Calculated properties

r2SCAN+rVV10 gives the reaction O-Co(C5H5)* + H2O + H2O → O-Co(OH)* + CpH + H2O (co-reactant's ligand exchange; following O-H* + CoCp2 → O-Co(C5H5)* + CpH; the grafted Co is bonded to one O and one OH of the surface) on α-cristobalite SiO₂(101) surface with a single-silanol density of 4.9 nm⁻² (1.63 nm² slab cell) (remark: the reference surface isn't in its lowest form; the reference surface relaxed to a lower form) a length of the new Co-O bond in the product of 1.84 Å.
r2SCAN+rVV10 predicts that the reaction OH* + AcOH → OAc* + H2O (AcOH = acetic acid) on native oxide of Co metal (wurtzite CoO(0001) model, 5.7 bridging OH groups per nm²) (lateral cell area: 1.40 nm²) has a length of the new Co-O bond in the product of 1.97 Å.